Calculated properties

Calculations on Co3Al2Fe [P-3m1] with MS2 yield a DOS near EF (about ±0.4 eV) of 0.311 states/eV per atom, a spin polarisation near the Fermi level of 52.55 % and a largest atomic spin magnetic moment of 2.669 Bohr magnetons.

With DFT-PBEsol, we obtain for InGaSb2 [Cm] (under +2% of biaxial strain in the (11-20) plane ({110} on the underlying cubic axes)) a DOS near EF (about ±0.4 eV) of 0.062 states/eV per atom.

Calculations on Nb replacing Hf in rock-salt HfN (1/27 substitution) with DFT-PBEsol yield a DOS near EF (about ±0.4 eV) of 0.293 states/eV per atom.

Calculations on a neutral Nb vacancy in WC-type NbN (biaxial ε∥ = -0.8% on (0001), 36 atoms/cell) with DFT-r2SCAN yield a DOS near EF (about ±0.4 eV) of 0.178 states/eV per atom.

Calculations on GaAlNP [R3m] with DFT-r2SCAN yield a DOS near EF (about ±0.4 eV) of 0.110 states/eV per atom.

Calculations on substitutional Zr in hexagonal close-packed Y (1/36 substitution) with DFT-PBEsol yield a DOS near EF (about ±0.4 eV) of 1.633 states/eV per atom.

With LAK, we obtain for C replacing N (next to 3 Hf and 3 Ti) in Hf2Ti3NbN6 [C2/m] (8.33% C-doped) (remark: doubtful: the cells may differ in a second way, such as a distortion that only some of them made, so their differences needn't come from the stated change) a DOS near EF (about ±0.4 eV) of 0.369 states/eV per atom.

Calculations on SrPd2As2 [I4/mmm] with TPSS yield a DOS near EF (about ±0.4 eV) of 0.418 states/eV per atom.

Calculations on Nb substituting for Hf (site 2 of 2) in Hf4TiN5 [I4/mmm] (1 in 20) with DFT-PBEsol yield a DOS near EF (about ±0.4 eV) of 0.338 states/eV per atom.

Calculations on HfNb2CN2 [P-3m1] with DFT-PBE yield a DOS near EF (about ±0.4 eV) of 0.376 states/eV per atom.

With DFT-PBEsol, we obtain for Pb substituting for Hf in HfTiN [Cmmm] (25% Pb) a DOS near EF (about ±0.4 eV) of 0.548 states/eV per atom.

With DFT-PBEsol, we obtain for a neutral Pd antisite on the Pb site in Y2Pd2Pb [P4/mbm] (30-atom simulation cell) a DOS near EF (about ±0.4 eV) of 0.547 states/eV per atom.